First-principles data

crystal	symmetry	method	remark	result
SrCa2Sb2	P-3m1	LDA	-	directionally averaged hole effective mass (harmonic mean) 0.417 m_e; Hill shear modulus 17.84 GPa; Young's modulus (Voigt–Reuss–Hill average) 45.79 GPa; single-crystal elastic constant C11 64.76 GPa; single-crystal elastic constant C12 29.63 GPa
NaRbZnS₂	P3m1, no. 156	r2SCAN	doubtful	directionally averaged hole effective mass (harmonic mean) 1.531 m_e
KCu₂VO₄	I-42m, no. 121	PBEsol	-	directionally averaged hole effective mass (harmonic mean) 0.946 m_e
BaMgS2O8	R-3	r2SCAN+D3(BJ)-ATM	-	directionally averaged hole effective mass (harmonic mean) 2.867 m_e
CdIn₂TeSSe₂	P1, no. 1	r2SCAN	-	directionally averaged hole effective mass (harmonic mean) 0.334 m_e; highest Γ-point phonon frequency of the simulation cell 297.9 cm-1; enthalpy of mixing ΔH_mix from the C2 end members CdIn₂S₂Se₂ and CdIn₂Te₂Se₂ 3.752 meV per atom
Zr₂PtS₄Se₂	P3m1, no. 156	optB88-vdW	-	directionally averaged hole effective mass (harmonic mean) 1.426 m_e
NaHg2AlS4	I-42m	r2SCAN	-	directionally averaged hole effective mass (harmonic mean) 0.652 m_e
RbNa₂BN₂	I4/mmm, no. 139	PBEsol	-	directionally averaged hole effective mass (harmonic mean) 2.234 m_e; Hill shear modulus 16.16 GPa; Young's modulus (Voigt–Reuss–Hill average) 43.29 GPa; single-crystal elastic constant C11 79.62 GPa; single-crystal elastic constant C12 22.63 GPa
Sr₃STe₂	I4/mmm, no. 139	LDA	-	directionally averaged hole effective mass (harmonic mean) 0.314 m_e
Pb₂ZnSeS₂	C2/c, no. 15	r2SCAN	-	directionally averaged hole effective mass (harmonic mean) 0.383 m_e
Mg4ZnSe5	R3m	TASK	-	directionally averaged hole effective mass (harmonic mean) 0.617 m_e
Sn₄SSeTe₂	R3m, no. 160	HSE03	doubtful: the gap is so narrow that the bands may be inverted	directionally averaged hole effective mass (harmonic mean) 0.158 m_e
Mg4HgSeTe4	I-4	r2SCAN	-	directionally averaged hole effective mass (harmonic mean) 0.499 m_e
KRbS	P6₃/mmc, no. 194	PBEsol	-	directionally averaged hole effective mass (harmonic mean) 0.686 m_e
RbPCl₃F	P1, no. 1	PBEsol	doubtful	directionally averaged hole effective mass (harmonic mean) 3.851 m_e
Ca₂LaAgF₈	I4/mmm, no. 139	r2SCAN+D4	doubtful	directionally averaged hole effective mass (harmonic mean) 7.528 m_e